La5Sn3Br (space group P63/mcm)
functional: DFT-r2SCAN
maximum phonon frequency: 162 1/cm
average phonon wavenumber: 92 1/cm
Debye temperature from the mean lattice vibrational frequency: 177 K
width of the largest phonon bandgap: 0 1/cm
ZPE: 17.1 meV/atom
specific heat capacity at constant volume c_V (T = 298 K): 0.195 kJ/(kg K)

sodium tetrahydridoborate (space group P42/nmc, No. 137), electrons in the conduction band
functional: r²SCAN with spin–orbit coupling
900 K Seebeck coefficient when doped to 1e+18 carriers per cubic centimeter: -700 μV K⁻¹
900 K Seebeck coefficient when doped to 1e+19 carriers per cubic centimeter: -502 μV K⁻¹
900 K Seebeck coefficient when doped to 1e+20 carriers per cubic centimeter: -311 μV K⁻¹
900 K Seebeck coefficient when doped to 1e+21 carriers per cubic centimeter: -151 μV K⁻¹